DFT results

r²SCAN gives a Ga atom (bonded to 5 O; 3.38 Å from the defect) at interstitial H (charge -1; as H on metal; nearest metals Zn at 1.8 Å, In at 1.9 Å, Ga at 2.6 Å, Zn at 2.7 Å and Ga at 3.4 Å) in reduced-density amorphous InGaZnO4 (ρ = 5.53 g cm⁻³) (remark: such values missed their lab check; a learned potential made the glass; usually not the lowest form at this charge) a ⁷¹Ga quadrupolar coupling constant C_Q of -20.4 MHz and a quadrupolar asymmetry parameter η_Q of 0.84.
ωB97M-V//ωB97X-D3(BJ) gives gaseous V(SiH3)Cl3 (name: trichloro(silyl)vanadium) a V 3d contribution to the orbital from which the electron is removed in vertical ionisation of 80 %, a Cl 3p contribution to the orbital from which the electron is removed in vertical ionisation of 16 % and an rms radius of the orbital vacated by ionization without geometry relaxation of 1.2 angstrom.
LDA predicts that wurtzite GaN co-doped with Mg (16.7% of cation sites) and Zr (16.7% of cation sites) ((0001) film at 0% biaxial strain, one quasi-random Ga32Mg8Zr8N48 cell, single domain) (remark: the same calculation in r2SCAN+rVV10 missed its lab check) has a piezoelectric charge constant d33,f of a clamped film, perpendicular to the film plane of 8.19 pm/V.
r²SCAN gives the Fe interstitial (Fe_i) in 4H-carborundum (in its lowest form at each charge) (remark: not checked against measurements) a minimum principal component of the elastic dipole tensor, charge state +1, Fermi level at the valence band maximum (positive for expansion) of 8.6 eV, an elastic dipole P_mid (intermediate eigenvalue, positive for outward expansion of the crystal), charge +1, E_F = VBM of 15.8 eV and a largest principal value of the elastic dipole tensor in charge state +1 with the Fermi level at the VBM (positive for lattice expansion) of 15.8 eV.
HSE gives interstitial H near Si3N4 on polar Al0.25Ga0.75N faces (5.0 Å into the amorphous Si3N4 from interface 1, the metal face, (0001), of Al0.25Ga0.75N against Si3N4, bonded to 1 N at charge +1, bonded to 1 Si at charge -1) (remark: one site in one model; a metastable level; this method missed its lab check) a (0/-1) charge transition level above the VBM of Al0.25Ga0.75N of 1.56 eV, a (0/-1) charge transition level below the CBM of Al0.25Ga0.75N of 2.17 eV, a 0/-1 trap level above the valence band edge of amorphous Si3N4 of 1.02 eV and an energy from the 0/-1 transition level up to the amorphous Si3N4 CBM of 3.43 eV.
ωB97X-D3(BJ) predicts that gaseous SbHBr2⁺ (doublet, rearranged, cation of: dibromohydridoantimony) has a harmonic frequency 1 of 6 (lowest to highest) of 64 1/cm, a harmonic frequency 2 of 6 (lowest to highest) of 89 1/cm, a harmonic frequency 3 of 6 (lowest to highest) of 166 1/cm, a harmonic frequency 4 of 6 (lowest to highest) of 309 1/cm, a harmonic frequency 5 of 6 (lowest to highest) of 489 1/cm and a harmonic frequency 6 of 6 (lowest to highest) of 2618 1/cm.
TASK on r²SCAN geometries predicts that rhombohedral InGaZnO4 (R3m) with Si substituting for 25% of the Zn (3.1×10²¹ dopants per cm³) (crystal with Ga and Zn in separate layers, periodic array of neutral dopants, at the undoped r2SCAN lattice, no spin-orbit coupling) (remark: not checked against measurements) has a number of conduction electrons per impurity atom of 2.
harmonic transition-state theory on rev-vdW-DF2 predicts that the elementary step HI* → H* + I* on O/Mo(110) (O precoverage 10.7 nm⁻²) (1.12 nm² cell) (remark: this method missed its lab check on clean surfaces' barriers; the layer has a lower arrangement that the search missed; the saddle is mainly another motion than the bond's breaking) has a log10 k_fwd (s⁻¹) at 200 °C of 10.2, a log10 k_fwd (s⁻¹) at 300 °C of 10.7 and a log10 k_fwd (s⁻¹) at 400 °C of 11.0.
transition-state theory on r²SCAN+rVV10 predicts that one Kr atom in amorphous SiO2 of ordinary density, built by bond switching (at one cell's bottleneck, in a ring of 8 Si and 8 O atoms, centred 2.04 Å from the nearest atom of the undisturbed glass, closest contact Kr to O 2.70 Å) (remark: this method missed its lab check on average over such films; the glass is a bond-switching model; uncertain by an order of magnitude or more; this model of silica is too open, and so too permeable) has a cell-specific log10 permeability (mol/(m s Pa), dilute gas, T = 25 °C) of -42.9, a cell-specific log10 permeability (mol/(m s Pa), dilute gas, T = 200 °C) of -32.3, a cell-specific log10 permeability (mol/(m s Pa), dilute gas, T = 400 °C) of -26.9 and a cell-specific log10 permeability (mol/(m s Pa), dilute gas, T = 900 °C) of -21.5.
RPBE//r²SCAN+rVV10 predicts that the reaction CH3* + H* → CH4(g) (recombinative desorption) at two bonded surface atoms (Ga-CH3 and As-H) on otherwise clean GaAs(110) (1.35 nm² cell) (remark: not checked against measurements) has an E_rxn to fully separated products of -0.69 eV, an energy of reaction to the adsorbed products (desorption not included) of -0.55 eV and an energy of desorption of the gaseous product of -0.14 eV.
r²SCAN-D4//ωB97X-D3(BJ) gives the gas-phase dissociative ionization e⁻ + InI → In + I⁺ + 2 e⁻ (remark: not checked against measurements) a thermochemical threshold at 0 K of 13.65 eV.
HSE06 on r²SCAN geometries gives a Ga atom (with a share of the trapped electrons; neighbours O at 1.84, 1.87 and 1.93 Å; nearest metal In at 2.81 Å; 1.62 Å from the defect) at an O vacancy (charge 0; the missing O was bonded to 2 In and 1 Ga; nearest metals Ga at 1.6 Å, In at 1.9 Å, In at 2.6 Å, Zn at 2.7 Å and Zn at 2.9 Å) in amorphous 2:1:1 indium-gallium-zinc oxide (remark: such values missed their lab check; a learned potential made the glass) a ⁷¹Ga quadrupolar coupling constant C_Q of 14.4 MHz and a quadrupolar asymmetry parameter η_Q of 0.83.
LDA on r²SCAN+rVV10 geometries gives a shorted FeCAP made of (111)-oriented Pca21 Hf0.5Zr0.5O2 and Ru(0001) electrodes (6 cation planes thick, ordered alloy, hcp Ru strained to fit the film, abrupt single-domain model, polarization counted from cubic fluorite, with 1/2 O added for each outermost cation at its top interface, polarized away from the top interface) (remark: not checked against measurements) an out-of-plane electric field in the film (negative when opposite to the polarization) of -1.5 MV/cm.
ωB97X-D3(BJ) predicts that gaseous TiCl4(OMe2)⁻ (doublet, anion of: tetrachloro(dimethyl ether)titanium) has a shortest Ti–Cl bond length (central atom to ligand) of 2.310 angstrom, a longest center-to-ligand Ti–Cl distance of 2.326 angstrom, a Ti–O distance of 2.321 angstrom, a minimum Cl-Ti-Cl angle of 95 degrees, a maximum Cl–Ti–Cl valence angle of 122 degrees and a min ∠Cl-Ti-O of 81 degrees.
RPBE predicts that Ir2 cluster on Co(0001) (lowest flat-lying form) has a shortest Ir-Ir bond length in the cluster of 2.56 angstrom, a min. distance to a surface cobalt atom of 2.35 angstrom, a cluster net charge from Bader analysis of -0.74 e, a μ_spin(cluster), Hirshfeld of 2.6 μ_B and a cluster–substrate binding energy excluding the relaxation of the detached cluster (positive = bound) of 7.01 eV.
harmonic transition-state theory on rev-vdW-DF2 gives the decomposition of adsorbed Ru(acac)2 to adsorbed Ru(CH3C(O)CHC(CH2)O)(acac) and adsorbed atomic hydrogen on Ru(10-11) (acac: acetylacetonate) (remark: this method missed its lab check on barriers) a log10 k_fwd (s⁻¹) at 200 °C of 12.0, a log10 k_fwd (s⁻¹) at 300 °C of 12.0, a log10 k_fwd (s⁻¹) at 400 °C of 12.0 and a log10 of the backward rate constant in site⁻¹ s⁻¹ at 300 °C and unit coverages of 6.0.
LAK gives substitutional N on the O site in the TiN(001)/m-HfO2(010)/TiN(001) MIM stack, O-rich by 3.7 per nm² (10.0 Å from the electrode's outer plane at interface 1, in the monoclinic HfO2, at a site bonded to 3 Hf, 9.4×10¹³ per cm²) (remark: one site in one model; not checked against measurements) a defect formation energy at the electrode Fermi level, referenced to N2 and O2 molecules of 4.15 eV.
r²SCAN gives ZrO2 (polar orthorhombic Pca2₁) doped with Sc on 6.25% of the cation sublattice and charge-balanced by vacancies on 1.56% of O sites ((111) film at +1% biaxial strain, one quasi-random Zr30Sc2O63 cell, uniform polarization reversal with oxygen crossing the cation planes, through Pbcm) (remark: not checked against measurements) a polarization switching barrier of 150.0 meV per formula unit, a ΔE(reversed − initial), same dopant site occupancy of -1.0 meV per formula unit and a P_sp (half the switching charge along c) of 69.1 μC/cm².
r²SCAN+rVV10 gives the reaction N-SiH2(NEt2)* + N → N-SiH(NEt2)* + NH (hydrogen abstraction by a radical; following N-H* + SiH2(NEt2)2 → N-SiH2(NEt2)* + HNEt2; the grafted Si is bonded to one NH of the surface) on β-Si3N4(0001) with 6.0 NH2 and 6.0 NH per nm² (1.50 nm² cell) (remark: not checked against measurements; no other adsorption site was searched) an adsorption energy prior to reaction (negative values indicate binding) of -0.11 eV.
r²SCAN+rVV10 gives SiF2 on bare alpha-Al2O3(0001) (coverage 0.73 per nm², intact) (remark: partly dissociated, with a bond stretched by over 18%; at best metastable, as a reacted form is lower in r2SCAN+rVV10) a deformation energy of the surface of 1.24 eV, a molecular deformation energy on adsorption of 0.86 eV, an interaction term of the adsorption energy, with adsorbate and surface in their deformed geometries of -4.20 eV, a nonlocal dispersion component of E_ads of -0.24 eV, a ΔZPE_ads of 0.06 eV and a maximum adsorbate vibrational wavenumber (harmonic approximation) of 823 1/cm.
transition-state theory on r²SCAN+rVV10 predicts that the reaction C4H9S* + H2O → BuSH + OH* at a full inhibitor layer of butanethiol (bound by BuSH → C4H9S* + ½ H2; 6.1 per nm²) on bare Cu(111) (1.48 nm² cell, gas at 10 Pa) (remark: this method missed its lab check on layers' densities and losses) has an E_a,des of the gaseous product at 250 °C (Arrhenius) of 0.77 eV, a lg(A/s⁻¹), desorption of the gaseous product, T = 250 °C of 19.0 and a decadic logarithm of the rate constant for release of the gaseous product from the surface in s⁻¹ at 250 °C of 11.5.
r²SCAN gives a Ga atom (bonded to 4 O and 1 H; to 5 O without the defect; 1.79 Å from the defect) at interstitial H (charge -1; as H on metal; nearest metals Zn at 1.6 Å, Ga at 1.8 Å, In at 3.1 Å, Ga at 3.2 Å and Ga at 3.2 Å) in amorphous 1:2:1 indium-gallium-zinc oxide (remark: not checked against measurements; a learned potential made the glass; usually not the lowest form at this charge; without the cell's charged background, about 0.2 eV higher per unit of positive charge; with the core hole its sign may differ) a Ga 1s BE shift (initial state only) vs. mean Ga BE of the defect-free film of -0.60 eV and an initial-state Ga 1s core-level binding energy shift relative to the same atom in the defect-free structure of -0.31 eV.
GGA-PBEsol predicts that polar orthorhombic (Pca21) ZrO2 with K on 6.25% of the cation sites and compensating vacancies on 4.69% of the O sites (stress-free, one quasi-random Zr30K2O61 cell, single domain, axis 1 the long one and 3 along the polarization as counted from fluorite) (remark: not checked against measurements; a more distorted form of the stress-free polar phase is lower) has a stiffness tensor element c11 of 324 GPa, a stiffness tensor element c22 of 301 GPa, a stiffness tensor element c33 of 308 GPa, a stiffness tensor element c23 of 106 GPa, a stiffness tensor element c13 of 105 GPa and a stiffness tensor element c12 of 127 GPa.
RPBE + harmonic transition-state theory on rescaled rev-vdW-DF2 geometries and vibrations gives C diffusion into the Co/Si-terminated CoSi2(110) surface (1.2 C atoms/nm², from its most stable site on the surface to that up to 2.15 Å deep) (remark: not checked against measurements; a lower route may have been missed) a log10 k (k in s⁻¹) at 200 °C of 4.6, a log10 k (k in s⁻¹) at 300 °C of 6.1 and a log10 k (k in s⁻¹) at 400 °C of 7.2.
LDA on r²SCAN+rVV10 geometries gives a short-circuited SrMoO3/KNbO3/SrMoO3 (001) capacitor with a tetragonal P4mm film and MoO2-terminated electrodes (17 cation planes thick, ending in KO, cubic perovskite SrMoO3 strained to fit the film, abrupt single-domain model) (remark: not checked against measurements; sensitive to the k-mesh; carriers spilled into the film in r2SCAN+rVV10, so barriers and fields reflect a pinned band edge, not the interface) an out-of-plane electric field in the film (negative when opposite to the polarization) of -1.2 MV/cm.
a collision-limit estimate on PBE0-D3(BJ) with Lindemann falloff predicts that the gas-phase reaction CH3CH2CCH → CH2CCH + CH3 (remark: not checked against measurements) has a lg(k_upper / s⁻¹) at 300 °C, 100 Pa of N2 of -10.3.
ωB97X-D3(BJ) gives the gas-phase abstraction Ru(CH2CHCHCH2)(PhEt) + CH3 → Ru(cyclo[C(CH2CH2)CHCHCHCHCH])(CH2CHCHCH2) + CH4 (PhEt: ethylbenzene) a Hirshfeld charge of Ru in the first product of 0.32 e, a length of the new carbon–hydrogen bond in the second reaction product of 1.10 angstrom, a Mayer bond order of the second product's new carbon–hydrogen bond of 1.00 and a Hirshfeld atomic charge of C in the second reaction product of -0.17 e.
ωB97M-V//ωB97X-D3(BJ) predicts that gaseous CoCl2(C2H4) (name: dichloro(ethylene)cobalt) (remark: not checked against measurements) has an ionisation energy (vertical) of 9.81 eV, an EA_vert of 1.99 eV, an electron affinity (adiabatic) of 2.49 eV and a first VDE of the corresponding monoanion of 3.08 eV.
r²SCAN+rVV10 predicts that zinc blende Al0.75Sc0.25N with substitutional O on 12.5% of anions, charge-compensated by cation vacancies on 4.17% of the cation sublattice (stress-free, one quasi-random Al34Sc12N42O6 cell) (remark: not checked against measurements) has an a-axis lattice constant of 4.486 angstrom.
r²SCAN+rVV10 predicts that atomic Cl adsorbed on a free monolayer of WS2 (coverage 0.72 per nm²) has a sum of the net atomic Bader charges over the adsorbate of -0.32 e, a ΔE_vac on adsorption of 0.49 eV and an absolute Hirshfeld spin moment of the adsorbate of 0.52 μ_B.
transition-state theory on ωB97M-V//r²SCAN+rVV10 predicts that the reaction O-H* + Ti(NMe2)4 → O-Ti(NMe2)3* + HNMe2 (first ligand exchange) on monoclinic ZrO2(-111) ALD starting surface with 4.5 bridging hydroxyls (OH) per nm² (1.33 nm² cell) (remark: r2SCAN+rVV10 missed its lab check on barriers) has a log10(k/s⁻¹) from the adsorbed state at 100 °C of 9.7, a log10(k/s⁻¹) from the adsorbed state at 200 °C of 10.3, a log10(k/s⁻¹) from the adsorbed state at 300 °C of 10.8 and a log10(k/s⁻¹) from the adsorbed state at 400 °C of 11.1.
LC-ωPBE-D3(BJ)/SMD//B3LYP-D4 gives H3O⁺-assisted HF attack on SiH3–OSiH3 (molecular model of hydrogen silsesquioxane) in water with cleavage of the Si–O bond (3 further explicit waters, etchant at 1 mol/L, its parts already together, associative path) (remark: this method missed its lab check; the change with temperature is unreliable) a per-bond log10 TST rate (rate in s⁻¹) for 1 M preassociated etchant at T = 80 °C of 3.2.